First-principles data

| Formula | Case | Functional | Remark | Result |
|---|---|---|---|---|
| diamond(100)-(2×1), with one H on each dimer atom, after adsorbing 7.9 O per nm² | 1.01 nm² cell | r2SCAN+rVV10 | this method missed its lab check on level shifts | E_VBM − E_vac for the upper half of the slab -5.28 eV; lowest unoccupied eigenvalue of the upper half of the slab, aligned to the vacuum level -0.53 eV |
| scission of surface-bound RuCl2(CO)3 into surface-bound RuCl2(CO)2 and CO on Ru(0001) predosed with Zn to 15.7 atoms/nm² | 1.02 nm² cell | rev-vdW-DF2 | - | Ru-C bond length in the transition state (breaking bond) 3.01 Å; magnitude of the TS imaginary frequency with the slab atoms held fixed 74 cm^-1; net Bader charge of the adsorbate at the transition state -1.27 e; ZPE correction to the forward barrier -0.06 eV |